Crystal & Space group & System & Method & Remark & Result \\
\hline
CoCl on Co/Si-terminated CoSi(100) with 5.1 preadsorbed I atoms/nm² & - & lateral cell area: 1.17 nm² & optB88-vdW//rev-vdW-DF2 & the same calculation in rev-vdW-DF2 missed its lab check on clean surfaces; the search may have missed a lower arrangement of the layer & E_form (ref. Co(s), HCl(g), H2(g)) -0.38 eV; E_ads − E_ads(clean surface), positive if weaker 0.54 eV \\
interstitial hydrogen in low-density amorphous InGaZnO4 (4.75 g/cm³) & - & S5 (168-atom structural model) & r2SCAN + transition-state theory & a learned potential made the glass; the activation energy is too high, to judge by measurements & log D0 (base 10, D0 in cm²/s) from the Arrhenius relation D = D0 exp(-Ea/kT), q = +1, 100 to 400 °C -1.3 \\
(101) surface of α-cristobalite SiO2 with a single-silanol density of 4.9 nm⁻² & - & Ga atom (in C2H4Ga; bonded to 2 C, and to 2 O of the surface) of the adsorbed product of the step O-GaEt2* → O-Ga(CH2CH2)* + C2H6 (earlier: GaEt3 binds at O-H and loses Et as C2H6), θ = 0.61 nm⁻² & PBEsol ΔSCF on r2SCAN+rVV10 geometries & its lab check passed, but had no case like this; its calibration, in a metal, may not carry over; the product may have lower forms & binding energy Eb of the gallium 2p3/2 level with respect to the vacuum level of the surface without adsorbates (calibrated to one measured line) 1123.01 eV \\
SiGe (F-43m) with O on 3.12% of the Ge sites (7.3×10²⁰ cm⁻³) & - & ordered alloy, periodic array of neutral dopants, at the undoped r2SCAN lattice, site symmetry mm2, no spin-orbit coupling & DFT (r2SCAN) & not checked against measurements; other states lie between the host-like edges & calculated gap between occupied and unoccupied bands of the doped supercell at the sampled k-points 0.131 eV \\
adsorbed CH2C(CH2)NH2 → adsorbed CH2C(CH2)NH + adsorbed H on η2-CuAl(001) with Al/Cu termination, lattice axes labelled so that b < c < a & - & - & optB88-vdW//rev-vdW-DF2 & the same calculation in rev-vdW-DF2 missed its lab check & intrinsic activation energy of the surface step, from the adsorbed reactant 1.11 eV \\
the aqueous cleavage of the Si-N bond of SiF3-N(SiH3)2 (a cluster model of silicon nitride) by water & - & 4 further explicit waters, in pure water, associative path & ωB97M-V/SMD//B3LYP-D4 & this method missed its lab check; ωB97M-V's Si-N barriers are far below those from measured etch rates & gas-phase electronic contribution to the activation free energy at 25 °C 5.3 kJ/mol; contribution of implicit solvation to the free energy of activation at 25 °C -37.9 kJ/mol; vibrational zero-point term in the activation Gibbs energy at T = 25 °C 5.1 kJ/mol; ΔH_therm contribution to ΔG‡(25 °C) -5.2 kJ/mol; entropic barrier −TΔS‡ at 25 °C 64.5 kJ/mol \\
SiI3CH3* → SiI2CH3* + I* on the Si/Ti-terminated C54-TiSi2(131) surface (lattice parameters a < b < c) & - & - & rev-vdW-DF2 & it probably has a faster way to split; further bonds break past the saddle & Si-I bond length in the transition state (breaking bond) 3.17 Å; imaginary frequency of the transition state (magnitude, rigid slab) 34 cm^-1; net atomic Bader charges summed over the adsorbate in the transition state -1.01 e; ΔZPE‡ (forward) 0.00 eV \\
gas-phase reaction W(C6H6)2 → W(C6H6) + C6H6 & - & - & a collision-limit estimate on ωB97M(2)//PBE0-D3(BJ) & not checked against measurements; far from the other functionals; a ground state's spin is unsure & log10 of the upper limit to the high-pressure-limit rate constant (s⁻¹) at 200 °C -27.5; log10 of the upper limit to the high-pressure-limit rate constant (s⁻¹) at 300 °C -19.3 \\
oxygen vacancy in amorphous In–W–Zn–O (In:W:Zn = 3:1:2) & - & 24 sites able to capture electrons sampled, EF − E_CBM = 0 & DD-PBE0 & a learned potential made the glass; not checked against measurements; single trapped electrons weren't searched, and may be lower in hybrids & fraction of sites with stable charge state 0 96 %; fraction of sites with stable charge state +1 4 % \\
hexagonal La2O3 & P-3m1, No. 164 & N_O center, total magnetization (μB): 1 for q = +2, 0 for q = +1 & hybrid DFT (HSE06) & one charge is never the lowest (negative U); the host also self-traps holes; such energies were too low in their lab check & vertical photoluminescence energy for hole capture at charge +1 0.78 eV; optical ionization energy (vertical) for hole detrapping from charge +2 3.31 eV \\
zinc-blende AsGa & - & Ta_i center, charge +2, spin 3/2, about Td symmetry, nucleus: Ga with 4 As at 2.45 to 2.46 Å, 8.39 Å from the atom with the most spin, mean of 24 alike & hybrid DFT (HSE06) & the isotropic part lacks core polarization & gallium-69 hyperfine parameter along the principal axis of weakest coupling 0.95 MHz; intermediate-magnitude principal value of the ⁶⁹Ga hyperfine tensor 0.98 MHz; gallium-69 hyperfine parameter along the principal axis of strongest coupling 1.28 MHz \\
La on Hf's site near the interface of monoclinic HfO2(001) on amorphous SiO2 & - & interface 2, 0.9 Å deep in monoclinic HfO2, 7 bonds to O & hybrid DFT (HSE06) & one site in one model; a metastable level; this method missed its lab check & ε_opt(0→-1) above the m-HfO2 VBM 3.19 eV; relaxation energy after the vertical transition from charge 0 to -1 1.73 eV; ε_opt(-1→0) above the m-HfO2 VBM 0.18 eV; relaxation energy after the vertical transition from charge -1 to 0 1.28 eV; configuration-coordinate difference ΔQ between the 0 and -1 charge states 4.0 amu^½ Å \\